First-principles data

Calculations on a V_O–2H complex near the a-SiO2/β-Ga2O3(-201) interface (at a depth of 1.0 Å inside the β-Ga2O3, measured from interface 1) with TASK (remark: one site in one model; includes a wider rearrangement of the stack; its depth differs with its charge; the same calculation in HSE06 missed its lab check) yield an E(+2/0) − E_V(β-Ga2O3) of 2.56 eV.